* α-cristobalite SiO₂(101) surface with a single-silanol density of 4.9 nm⁻², reaction O-Zr(C5H5)(NMe2)2* + H2O → O-Zr(C5H5)(NMe2)(OH)* + HNMe2 (co-reactant's ligand exchange; following O-H* + ZrCp(NMe2)3 → O-Zr(C5H5)(NMe2)2* + HNMe2; the grafted Zr is bonded to one O of the surface), 1.63 nm² surface cell: r2SCAN+rVV10 (remark: not checked against measurements) adsorption energy of the reactant before it reacts (negative values mean binding) -0.72 eV, reaction energy after desorption of the gaseous product, relative to the separated reactants -0.61 eV, reaction energy from separated reactants to adsorbed products, before desorption -1.02 eV, ΔE_des of the gaseous product 0.41 eV
* Si(111), with one OH on each top Si atom, etch step (*Si)3Si(OH) + HF(g) → (*Si)3SiF + H2O(g) (HF replacing OH), 1.15 nm² surface cell: RPBE//r2SCAN+rVV10 (remark: not checked against measurements) ΔE_ads before reaction (negative if bound) -0.39 eV, ΔE_r from isolated reactants to desorbed products -0.37 eV, reaction energy from the separated reactants to the adsorbed products, before desorption -0.13 eV, energy change on desorption of the gaseous product -0.24 eV